Calculated properties

KZn(CO3)F (P-6c2) | r2SCAN | rms vibrational amplitude of potassium along a single axis at T = 298 K: 0.122 angstrom | rms vibrational amplitude of zinc along a single axis at T = 298 K: 0.095 angstrom | rms vibrational amplitude of carbon along a single axis at T = 298 K: 0.090 angstrom | rms vibrational amplitude of oxygen along a single axis at T = 298 K: 0.113 angstrom | rms vibrational amplitude of fluorine along a single axis at T = 298 K: 0.149 angstrom